Simulation summary

Calculations on CaPt2In7 in I4/mmm with r2SCAN+rVV10 yield a calculated energy band gap of 0.0 eV. With DFT-r2SCAN, we obtain for ScHf2N in Cmmm a formation energy per atom of -1.0 eV per atom. Calculations on Ni2Rh7 in P-31m with DFT-r2SCAN yield a maximum local magnetic moment of 1.01 μ_B, a J_s of 0.00 T, an absolute DOS spin polarization at E_F of 0.00 % and an energy gain of the FM state over the most stable alternative spin configuration of -13 meV per magnetic atom. With DFT-r2SCAN, we obtain for the LiCaP(0 1 3) surface in Pnma a surface energy of 0.9 J/m2. With DFT-HSE06, we obtain for Ca4NH5 in Immm a calculated minimum direct energy gap of 2.49 eV. With G₀W₀@r2SCAN, before the exciton, we obtain for ordered Mg0.5Cd0.5Se in P-4m2 a calculated G0W0 band gap without excitonic effects of 3.08 eV. Calculations on Co2GeP in P21/c with DFT-r2SCAN yield a formation energy per atom of -0.4 eV per atom. With r2SCAN+rVV10, we obtain for BiScTe3 in R3m a formation energy per atom of -0.8 eV per atom. With DFT-r2SCAN, we obtain for Ga2GeS in I-42d a structural energy difference, α-NaFeO2-type minus given structure of 295 meV/atom. With DD-RSH-CAM with spin-orbit coupling, we obtain for RbLiHgS2 in I-4m2 a calculated energy band gap of 2.8 eV. Calculations on the Ho2O2Se(1 0 2) surface in I4/mmm with DFT-r2SCAN yield a surface energy of 1.0 J/m2. Calculations on the (11-20) surface of Li3Mg5GeSb3 in R3m with DFT-r2SCAN yield a surface energy of 0.6 J/m2. With DFT-r2SCAN, we obtain for CuBSeS in Cc a formation energy per atom of -0.3 eV per atom. Calculations on AgZnGaS3 in Cm with DFT-r2SCAN yield a calculated energy band gap of 1.3 eV. With Boltzmann equation in r2SCAN, with Mg's mass set to 112.4, we obtain for ordered Mg0.5Cd0.5Te0.25Se0.75 in C2 (temperature: 300, mass of: Mg, mass: 112.4) a r2SCAN Boltzmann-transport lattice thermal conductivity κ_lat at 300 K, averaged over x, y and z, with the mass of one element artificially changed of 5.79 W m-1 K-1, a phonon thermal conductivity κ_ph in the highest-κ direction at 300 K, from the Boltzmann equation with r2SCAN and a modified mass for one element of 6.04 W m-1 K-1, a r2SCAN BTE phonon thermal conductivity κ_ph in the direction of poorest heat conduction at 300 K, with one element assigned a different mass of 5.52 W m-1 K-1, a κ_L,max/κ_L,min at 300 K (r²SCAN, BTE, mass of one element modified) of 1.10, a κ_lat (avg., isotopically pure, 300 K, r2SCAN-BTE, mass of one element modified) of 5.91 W m-1 K-1 and an average frequency-normalised phonon broadening at 300 K from Boltzmann transport in r2SCAN with a modified mass for one element of 2.00 %. With DFT-r2SCAN, we obtain for Y12Co5Bi in Immm a density ρ of 5.76 g/cc, a ΔE vs. competing phases of -13 meV/atom, an energy of cohesion of 4.40 eV per atom and a DOS at E_F of 0.53 per eV per atom.